DFT results

PET-OMat-S (machine-learned potential) predicts that trigonal Mo2WTa2C5 (P3m1) has an average volume per atom of 11 Å3/atom. optPBE-vdW gives CrTe2 (Cmcm) an average volume per atom of 26 Å3/atom. DFT-HSE06 gives trigonal Cd2Au2YMg (P-3m1) (+0.5% biaxial strain in the (0001) plane) an average volume per atom of 22 Å3/atom. DFT-r2SCAN predicts that In5Ga2N7 (R3m) has an average volume per atom of 14 Å3/atom. PET-OMAD-S (machine-learned potential) gives trigonal Cr6O (P-31m) an average volume per atom of 11 Å3/atom. PET-OMat-S (machine-learned potential) predicts that Pb2SnSTe2 (P3m1) (-0.8% biaxial strain in the (0001) plane) has an average volume per atom of 32 Å3/atom. r2SCAN+SOC predicts that trigonal TaTi5N6 (P-3m1) has an average volume per atom of 10 Å3/atom. PET-OMat-S (machine-learned potential) gives cubic InPtMg (F-43m) an average volume per atom of 22 Å3/atom. DFT-r2SCAN gives PtAu2Al (I4/mcm) an average volume per atom of 16 Å3/atom. r2SCAN+D3(BJ) gives monoclinic P2Te3 (C2/m) an average volume per atom of 27 Å3/atom. DFT-HSE06 predicts that monoclinic Sn2Cd2NAs3 (C2) has an average volume per atom of 24 Å3/atom. DFT-PBEsol predicts that orthorhombic ordered Mg0.25Cd0.75S (Pmm2) has an average volume per atom of 24 Å3/atom. WC gives tetragonal RuCaSi2 (P4/mmm) an average volume per atom of 16 Å3/atom. DFT-PBEsol predicts that trigonal BiCaAsO6 (P312) has an average volume per atom of 13 Å3/atom. optB88-vdW gives monoclinic In3SeS (P2/m) an average volume per atom of 27 Å3/atom. HSE06+D3 predicts that rhombohedral HfSe2 (R-3m) has an average volume per atom of 26 Å3/atom.